Calculated properties

| Crystal | Space group | Case | Functional | Remark | Result |
|---|---|---|---|---|---|
| PdAuSb4 | P4/mmm | - | r2SCAN meta-GGA | - | near-Fermi-level density of states (DOS, window half-width ≈ 0.4 eV) 0.382 states/eV per atom; c11 95.68 GPa; c12 87.53 GPa; c13 75.94 GPa; c33 108.3 GPa; c44 -0.47 GPa |
| LaRhPF(101) slab | P4/nmm | 10.7 Å film | r²SCAN+SOC | doubtful: it includes the strain energy of another functional's geometry | surface energy σ 1.07 J m⁻² |
| Pd3Tl2Se2 | R-3m | - | GGA-PBEsol | - | B0 66 GPa |
| Ba2CaMgGe2 | Pmc21 | - | PET-OMAD-S (machine-learned potential) | - | formation enthalpy -0.56 eV atom⁻¹ |
| PbB4O7 | Pmn21 | S substituting for O (site 1 of 4), 1 in 28 | SCAN | doubtful: it includes the strain energy of another functional's geometry | energy of substitution 4.88 eV |
| CdO (cadmium oxide) | Pmmn | neutral Cd vacancy (site 1 of 2), 24-atom cell | revTPSS | - | total spin magnetic moment of the cell 2 μB; largest on-site spin moment 0.487 μB |
| CaIr2B2(010) slab | Fddd | 4.6 Å film | HSE06 hybrid DFT | - | electron work function 4.37 eV |
| KLaNb2O6 | I-42m | - | r2SCAN meta-GGA | - | mean atomic volume 13.0 A^3/atom |
| Nb2CN | P3m1 | - | HSE06 hybrid DFT | - | near-Fermi-level density of states (DOS, window half-width ≈ 0.2 eV) 0.303 states/eV per atom |
| Ba4SeTe3 | Pmmm | Sb atom occupying a Te lattice site (site 2 of 2), 1 in 12 | r²SCAN+D4 | - | total spin magnetic moment of the cell 1 μB; largest on-site spin moment 0.586 μB |
| NbRu2Fe(110) slab | P4/mmm | 6.6 Å film | r2SCAN meta-GGA | - | near-Fermi-level density of states (DOS, window half-width ≈ 0.2 eV) 0.854 states/eV per atom; spin polarization around the Fermi energy 7.79 %; largest on-site spin moment 3.377 μB |
| AlAs | P42/mnm | Si substituting for As, 1 in 16 | HSE06 hybrid DFT | doubtful: it includes the strain energy of another functional's geometry | energy of substitution 2.71 eV |